DFT results

Within r²SCAN+rVV10, the C49 ZrSi2(021)/monoclinic Bi2Se3O10(100) interface is found to have a minimum interfacial distance of 1.62 angstrom and an interface dipole Δ of -0.688 eV. Within r²SCAN+rVV10, the hexagonal Hf5Ge3(10-10)/tetragonal SnO(001) interface is found to have a minimum interfacial distance of 2.91 angstrom and an interface dipole Δ of -0.151 eV. the tetragonal Nb4O5(100)/tetragonal CuAlS2(101) interface was studied in r²SCAN+rVV10, where its minimum interfacial distance equals 1.74 angstrom and its interface dipole Δ equals -0.574 eV. P63/mmc Hf(0001) on R-3m KLaS2(10-14), fit 4 was studied in r²SCAN+rVV10, where its minimum interfacial distance equals 2.57 angstrom and its interface dipole Δ equals 2.28 eV. the hexagonal Nb2AlC(0001)/cubic GeTe(111) interface was studied in r²SCAN+rVV10, where its minimum interfacial distance equals 2.68 angstrom and its interface dipole Δ equals 0.656 eV. the delafossite PtCoO2(0001)/hexagonal K3As(0001) interface was studied in r²SCAN+rVV10, where its minimum interfacial distance equals 2.54 angstrom and its interface dipole Δ equals 5.72 eV. the trigonal Ho2O2Se(01-11)/skutterudite CoSb3(110) interface was studied in r²SCAN+rVV10, where its minimum interfacial distance equals 1.81 angstrom. the bcc Nb(100)/rhombohedral CaPtF6(11-20) interface was studied in r²SCAN+rVV10, where its minimum interfacial distance equals 1.98 angstrom and its interface dipole Δ equals -2.84 eV. Within r²SCAN+rVV10, the fcc Au(100)/tetragonal BiOCl(001) interface is found to have a minimum interfacial distance of 2.86 angstrom and an interface dipole Δ of 0.385 eV. Within r²SCAN+rVV10, Im-3m Ta(110) on P42/mnm SnO2(100) is found to have a minimum interfacial distance of 1.96 angstrom and an interface dipole Δ of -0.895 eV. the cubic LaZn(111)/zircon-type CaCrO4(110) interface was studied in r²SCAN+rVV10, where its minimum interfacial distance equals 2.12 angstrom and its interface dipole Δ equals -2.68 eV. Within r²SCAN+rVV10, the fcc Pt(110)/orthorhombic KNbO3(010) interface is found to have a minimum interfacial distance of 1.99 angstrom and an interface dipole Δ of 0.921 eV.